According to PET-OMat-S (machine-learned potential), a (111)-oriented surface of cesium hexabromouranate(IV) in Fm-3m (12.7 Å thick film) has a surface formation energy of 0.03 J/m^2.

At the HSE12+SOC level, a RbAuC$_2$(110) slab in P4/mmm (9.5 Å thick film) (remark: doubtful: it includes the strain energy of another functional's geometry) shows a surface formation energy of 0.13 J/m^2.